First-principles data

L10 manganese aluminum by DFT-r2SCAN => density 4.90 g/cm³, cohesive energy 3.73 eV/atom, states at Fermi level 0.362 per eV per atom [expt.: MnAl (τ (L1_0), P4/mmm): density = 5.2 g/cm³]
hexagonal MgFe2Ni3Sb3 (P63mc) by DFT-r2SCAN (remark: the magnetic order is undecided) => largest atomic moment 3.22 μB, magnetisation 0.58 T, size of the spin polarisation at Fermi level 22 %
monoclinic ScGa2CrSe6 (P21/c) by r2SCAN+rVV10 => density 4.80 g/cm³, energy above competing phases 13 meV/atom, cohesive energy 4.07 eV/atom
rhombohedral calcium fluorosilicate (R-3) by DFT-r2SCAN => volume 13 Å³ per atom
cubic CuNi2Te4 (Fd-3m) by DFT-r2SCAN => volume 23 Å³ per atom
orthorhombic NbNiGe(012) surface (Pnma), no spin by DFT-r2SCAN => work function 4.4 eV
monoclinic CuCoSe2 (Cm) by DFT-r2SCAN => formation energy -0.2 eV per atom
Sc3Ni5Cu7Cd3 (P63mc), temperature: 300 by PET-MAD, anharmonic (SCPH), on a structure that the potential relaxed and DFT didn't => lowest static frequency in the superlattice at 300 K by SCPH in a learned potential 17 cm⁻¹, static frequency of the softest mode that doubles the cell at 300 K by SCPH in a learned potential 82 cm⁻¹, anharmonicity σ, with zero-point motion, at 300 K by SCPH in a learned potential 0.20, vibrational free energy at 300 K by SCPH in a learned potential -20.0 meV per atom, anharmonicity σ, without zero-point motion, at 300 K by SCPH in a learned potential 0.20
cubic FeRhSb (F-43m) by DFT-r2SCAN => shear modulus 38 GPa, Young's modulus 106 GPa
cubic Rb2PaCl6 (Fm-3m) by HSEsol => volume 32 Å³ per atom
Y2TaTe5 (P312) by r2SCAN+rVV10 (remark: without spin-orbit coupling) => theoretical band gap 0.1 eV
tetragonal Sr2HfGeO6 (I4122) by DFT-r2SCAN => formation energy -3.1 eV per atom
cubic NiPd2Zn (Fm-3m) by DFT-r2SCAN => net magnetic moment 0.2 μB per atom
AgMg2(PO4)2 (I4cm) by DFT-HSE06 => theoretical least direct gap 2.44 eV
cubic sodium monouranate (Fd-3m) by r2SCANh => theoretical band gap 2.4 eV
tetragonal MnTaN (P4/nmm) by DFT-r2SCAN => shear modulus 108 GPa, Young's modulus 275 GPa